crystal, symmetry, system, theory, energy measured from that of the P1 ordering with an unlike-pair fraction of 67% [meV per atom]
Zn5Te2SSe2, P1, P1 order with 50% unlike pairs, Stillinger-Weber (force field), 1.602